DFT results

BeB2N2 [R-3m] by DFT-r2SCAN => density 2.77 g/cm³, cohesive energy 5.69 eV/atom, states at Fermi level 0.104 per eV per atom
CsB12N12(N3) [P1] by at 0 K, r2SCAN => largest clamped Pockels coefficient r 4.79 pm/V, largest clamped n³r 34.3 pm/V, largest clamped n³r over the permittivity along the field 5.10 pm/V
BiAl2S4 [P4/nnc] by Meep, on r2SCAN with the gap of HSE06 => wire-grid extinction ratio at 248 nm 29.0 dB, wire-grid transmittance at 248 nm 44 %
molybdenum trioxide-II [P21/m] by DFT-HSE06 => theoretical band gap 3.29 eV; vs experimental value: MoO3 (Pnma): band gap = 2.9 eV (crystalline)
MgCuGe [F-43m] by DFT-PBEsol => bulk modulus 81 GPa
CaCu2Si2(101) surface [I4/mmm] by DFT-r2SCAN => surface energy 1.29 J/m2
Zr3AlB5 [R32] by DFT-r2SCAN => density 5.66 g/cm³, cohesive energy 6.50 eV/atom, states at Fermi level 0.11 per eV per atom
GeIrSe [P21/c] by a fit to the RPA's screening (on r2SCAN's bands) => inverse range of the screening 1.37 Å⁻¹
strontium germanate [Pm-3m], temperature: 300, bands: hse06, carriers: electrons, doping: 19 by phonons at Γ and the response to a field (r2SCAN) => static permittivity, as AMSET was given it 20.4, polar phonon's effective energy 71 meV
ZnIn2SiN4 [Pc] by DFT-r2SCAN => net moment 0.00 μB/atom
HgAsP3 [P3m1] by r2SCAN+rVV10 => net moment 0.00 μB/atom
K2GdScS4 [P2/m] by DFT-HSE06 => theoretical least direct gap 2.83 eV